Computed values

AlSe (C2/m, No. 12), 2D slab, 2 monolayers | PBEsol+D3(BJ) | VBM depth below vacuum 4.90 eV
NbAsP (C2/m, No. 12), point defect Se_P, 1 of 12 replaced | DFT-PBEsol | cell length a 9.160 Å | lattice parameter b 3.334 Å | c 7.594 Å | ⟨d_NN⟩ at the dopant site 2.396 Å | relative change in mean atomic volume 0.824 %